DFT results

At the MS-PBEl level, orthorhombic MgCdHgS3 (Imm2) shows a mh* (harmonic average over directions) of 0.430 mₑ. According to PET-OMat-S (machine-learned potential), Rh6CrReAs8 (Cm) has a mean atomic volume of 15.9 Å³/atom. At the LDA level, orthorhombic CuAsSe2 (Pna2_1) (remark: doubtful: it includes the strain energy of another functional's geometry) shows a heat of formation of 0.05 eV per atom. Experiment gives CuAsSe2 (phase not stated) a formation enthalpy of -73.8 kJ/mol (298 K, EMF). At the GGA-PBEsol level, P substituting for S (site 1 of 4) in Zn7S4Se3 (R3m) (25% P) (remark: doubtful) shows a total magnetic moment per cell of 0.088 Bohr magnetons and a largest single-site spin moment (m_max) of 0.043 Bohr magnetons. According to r2SCAN+rVV10+SOC, Zn4Te3Se (I4mm) has a conduction-band effective mass of 0.27 mₑ. According to GGA-PBEsol, the (110) facet of cubic FeCoGaSi (F-43m) (3.9 Å thick film) has a work function φ of 4.85 eV. According to LDA, the (010) surface of Ca3Ga2Ge2 (Immm) (4.4 Å film) (remark: doubtful: it includes the strain energy of another functional's geometry) has a surface energy σ of 1.02 J m⁻². At the LDA level, the (100) surface of LaAg3Al (I4mm) (6.4 Å film) shows a work function φ of 3.77 eV. According to MACE-MPA-0 (machine-learned potential), Hg2Zn4S2TeSe3 (Cm) has a bulk elastic modulus of 47 GPa. According to MACE-MPA-0 (machine-learned potential), a neutral Ni-site vacancy (VNi) (12-fold site) in trigonal Zr3Ni4Si2 (P31m) (27-atom host supercell, chemical potentials taken from the elemental phases) has a ΔEf of 2.17 eV. At the r²SCAN level, Cd substituting for Cu in RbCu4Se3 (P4/mmm) (1 in 16) (remark: doubtful: this method may have relaxed the cell to another structure than the given one) shows a cell parameter a of 4.056 angstrom, a unit cell dimension c of 10.19 angstrom, a doped-site bond distance d_avg, averaged over the 9 nearest neighbours of 2.990 angstrom and a change in average atomic volume of 4.068 %. According to r²SCAN, the (100) facet of monoclinic MgLa2Y (C2/m) (5.2 Å thick film) has a surface energy σ of 0.81 J m⁻². At the SCAN level, neutral antisite vanadium on the Ir sublattice (site 1 of 2) in hexagonal VCrIr6 (P-6m2) (24-atom simulation cell) shows a DOS within ~0.4 eV of EF of 0.664 states/eV per atom. According to r2SCAN+rVV10, a substitutional C impurity at the N site (CN) (next to 4 Al) in orthorhombic ordered Sc0.4Al0.6N (Imm2) (substitution level 1/25) has a total magnetic moment per cell of 1 Bohr magnetons and a largest single-site spin moment (m_max) of 0.444 Bohr magnetons. According to HSE, trigonal Ti4Cr2C3N3 (P3m1) has a DOS within ~0.4 eV of EF of 0.130 states/eV per atom, a spin polarisation of the electronic states near the Fermi level of -53.24 % and a largest single-site spin moment (m_max) of 2.548 Bohr magnetons. According to GGA-PBEsol, monoclinic Mg2Cd4S4TeSe (Cm) has a mh* (harmonic average over directions) of 0.268 mₑ and a formation energy referenced to the P3m1 phases of MgCd2S2Te and MgCd2S2Se of 1.766 meV/atom.